Computed values

BaPd$_{2}$Sb [Pmmn, no. 59] by r2SCAN+rVV10 -> resistivity times mean free path along worst axis 87.4 ×10⁻¹⁶ Ω m²
Eu3MnAlS7 [P63] by r2SCAN meta-GGA -> resistivity times mean free path along worst axis 141 ×10⁻¹⁶ Ω m², spin polarisation of current 100 %
CaPd5Au6 [Cmmm] by r2SCAN meta-GGA -> resistivity times mean free path along worst axis 22.5 ×10⁻¹⁶ Ω m²
CaLaPd$_{2}$Pt$_{6}$B$_{2}$ [P6/mmm, no. 191] by r2SCAN meta-GGA -> resistivity times mean free path along worst axis 20.6 ×10⁻¹⁶ Ω m²
La$_{2}$Pd$_{4}$Zn$_{5}$ [Fmmm, no. 69] by r2SCAN meta-GGA -> resistivity times mean free path along worst axis 25.8 ×10⁻¹⁶ Ω m²
BaZnGa3 [I-4m2] by r2SCAN meta-GGA -> resistivity times mean free path along worst axis 21.6 ×10⁻¹⁶ Ω m²
La$_{6}$ZnBi$_{2}$ [P$\bar{6}$2m, no. 189] by r2SCAN+rVV10 -> resistivity times mean free path along worst axis 67.0 ×10⁻¹⁶ Ω m², spin polarisation of current 73 %
CaCo$_{2}$AsN [Cmcm, no. 63] by r2SCAN meta-GGA -> resistivity times mean free path along worst axis 33.1 ×10⁻¹⁶ Ω m²
CaMg3Zn8 [R3m] by r2SCAN meta-GGA -> resistivity times mean free path along worst axis 15.8 ×10⁻¹⁶ Ω m²
Ca$_{3}$PtSn$_{3}$Bi$_{2}$ [P$\bar{6}$2m, no. 189] by r2SCAN+rVV10 -> resistivity times mean free path along worst axis 31.2 ×10⁻¹⁶ Ω m²
Mg$_{5}$Pd$_{2}$AuIn$_{2}$ [P4/mbm, no. 127] by r2SCAN meta-GGA -> resistivity times mean free path along worst axis 14.0 ×10⁻¹⁶ Ω m²
BaMg$_{3}$Ag [P2$_{1}$/m, no. 11] by r2SCAN meta-GGA -> resistivity times mean free path along worst axis 23.1 ×10⁻¹⁶ Ω m²
La$_{2}$PtSi [P2$_{1}$/m, no. 11] by r2SCAN meta-GGA -> resistivity times mean free path along worst axis 40.6 ×10⁻¹⁶ Ω m²
LaSc$_{5}$ [R32, no. 155] by r2SCAN meta-GGA -> resistivity times mean free path along worst axis 25.7 ×10⁻¹⁶ Ω m², spin polarisation of current 18 %
YMg2Ga6 [P6/mmm] by r2SCAN meta-GGA -> resistivity times mean free path along worst axis 13.8 ×10⁻¹⁶ Ω m²
MgHf$_{2}$Pt$_{2}$ [P4/mbm, no. 127] by r2SCAN meta-GGA -> resistivity times mean free path along worst axis 19.9 ×10⁻¹⁶ Ω m²
MnTi$_{2}$Te$_{4}$ [C2/m, no. 12] by r2SCAN meta-GGA -> resistivity times mean free path along worst axis 140 ×10⁻¹⁶ Ω m², spin polarisation of current -3 %
HfTi3Mn8 [P3m1] by r2SCAN meta-GGA -> resistivity times mean free path along worst axis 42.3 ×10⁻¹⁶ Ω m²
KReBr$_{6}$ [C2/c, no. 15] by r2SCAN+rVV10 -> resistivity times mean free path along worst axis 448 ×10⁻¹⁶ Ω m², spin polarisation of current 100 %
Sc2Cu3Al5 [Cmc21] by r2SCAN meta-GGA -> resistivity times mean free path along worst axis 62.5 ×10⁻¹⁶ Ω m²
Y$_{7}$Rh$_{20}$B$_{14}$ [Fmmm, no. 69] by r2SCAN meta-GGA -> resistivity times mean free path along worst axis 26.6 ×10⁻¹⁶ Ω m²
La$_{2}$PdSn$_{2}$ [C2/m, no. 12] by r2SCAN meta-GGA -> resistivity times mean free path along worst axis 55.2 ×10⁻¹⁶ Ω m²
La6CoIn2C [R-3] by r2SCAN meta-GGA -> resistivity times mean free path along worst axis 29.9 ×10⁻¹⁶ Ω m²
Ca$_{2}$Pd$_{2}$In [C2/c, no. 15] by r2SCAN meta-GGA -> resistivity times mean free path along worst axis 42.6 ×10⁻¹⁶ Ω m²
YbZn2Sb2 [P-3m1] by r2SCAN+rVV10 -> resistivity times mean free path along worst axis 105 ×10⁻¹⁶ Ω m²
Li$_{4}$Eu$_{3}$Bi$_{4}$ [Immm, no. 71] by r2SCAN+rVV10 -> resistivity times mean free path along worst axis 129 ×10⁻¹⁶ Ω m², spin polarisation of current -3 %
SmPdIn [P$\bar{6}$2m, no. 189] by r2SCAN meta-GGA -> resistivity times mean free path along worst axis 25.1 ×10⁻¹⁶ Ω m²
MgAg$_{6}$Zn$_{6}$ [Immm, no. 71] by r2SCAN meta-GGA -> resistivity times mean free path along worst axis 15.0 ×10⁻¹⁶ Ω m²
Ca$_{5}$Pt$_{2}$Bi [I4/mcm, no. 140] by r2SCAN meta-GGA -> resistivity times mean free path along worst axis 44.7 ×10⁻¹⁶ Ω m²
BaCaCuTe3 [Cmcm] by r2SCAN+rVV10 -> resistivity times mean free path along worst axis 101 ×10⁻¹⁶ Ω m²
NbWMo$_{14}$ [P4/mmm, no. 123] by r2SCAN meta-GGA -> resistivity times mean free path along worst axis 8.74 ×10⁻¹⁶ Ω m²
PdAu$_{3}$Zn$_{4}$ [Pmma, no. 51] by r2SCAN meta-GGA -> resistivity times mean free path along worst axis 10.0 ×10⁻¹⁶ Ω m²